DFT results

transition state of the gas-phase protolysis TaH3Cp2 + HCl → TaH2Cp2Cl + H2, singlet path; ωB97X-D3(BJ); distance between the Ta and H atoms of the bond being broken 2.51 Å; Mayer bond order of the scissile tantalum–hydrogen bond 0.15; distance between the H and Cl atoms of the bond being broken 2.28 Å; Mayer bond order of the scissile hydrogen–chlorine bond 0.03; incipient Ta–Cl bond distance 3.06 Å; Mayer bond order of the forming Ta-Cl bond 0.49
amorphous In-Ga-Zn oxide (In:Ga:Zn = 4:1:1), O atom (bonded to 1 In, 1 Ga and 1 Zn; 3.66 Å from the defect) at interstitial H (charge -1; as a hydroxyl; nearest metals In at 2.6 Å, In at 2.7 Å, In at 2.8 Å, Zn at 3.2 Å and In at 3.2 Å); HSE06 on r2SCAN geometries (remark: such values missed their lab check; a learned potential made the glass; it may ionize in a larger cell; metals trap two of the electrons, and in HSE06 such forms are almost never as stable as charge +1); NQCC C_Q for ¹⁷O 5.87 MHz
Al(CH3)2Cl adsorbed on Al-terminated θ-CuAl2(001) precovered with 2.2 Me-amd per nm², 1.83 nm² cell, Me-amd: N,N'-dimethylacetamidinate; rev-vdW-DF2 (remark: this method missed its lab check on clean surfaces; the layer rearranges into a lower form than its reference); chemisorption or physisorption energy (negative if bound) -1.52 eV
cadmium telluride, defect pair of chlorine replacing tellurium and arsenic replacing tellurium, charge 0, atom: Cl with 3 Cd at 2.76 to 2.80 Å, part of the defect; r²SCAN; QTAIM atomic charge of Cl in the ground state -0.69 e
(111) face of bare platinum, ordered monolayer of the phosphonic acid C6H7O3P (R-PO(OH)2 → RPO3* + H2, R = phenyl), 4.28 molecules per nm², 2 per cell; BEEF-vdW on rev-vdW-DF2 geometries (remark: not checked against measurements); reaction energy per molecule relative to the uncoated surface and gas-phase molecules (negative = favorable) 0.43 eV; work function of the bare surface 5.92 eV
V_O near the interface of orthorhombic Hf0.5Zr0.5O2 with its (100) face on amorphous Al2O3, 5.9 Å into the orthorhombic Hf0.5Zr0.5O2 from interface 1, at a site bonded to 1 Hf + 2 Zr; HISS (remark: one site in one model; shallow levels aren't counted; the defect moves or rebonds away from this site); thermodynamically stable charge state at EF = E_VBM of orthorhombic Hf0.5Zr0.5O2 2 e; stable charge state with the Fermi level at the CBM of orthorhombic Hf0.5Zr0.5O2 -2 e
bare a-InGaZnO4, etch step *GaF + HF(g) → *GaF-F + H (on 1 O), where F is shared with In (HF splitting its H-F bond; once the site has reacted with 1 HF), at a site with one Ga that starts bonded to O at 1.87, O at 1.89, O at 1.90, O at 1.94 and F at 2.20 Å, 1.16 nm² cell; r2SCAN+rVV10 (remark: one patch of a glass that a learned potential made; the product is barely a minimum; the reference surface relaxed to a lower form); product Ga-F bond length (new bond) 2.11 Å
baddeleyite-type hafnium oxide, defect pair of a lithium interstitial and tin replacing hafnium, net spin 1 μB at charge 0 and 0 μB at charge -1, in a metastable form at charge 0; HSE06 (remark: one charge is never the lowest (negative U)); (0/−) CTL above the VBM 4.02 eV; (0/−) CTL below the CBM 1.70 eV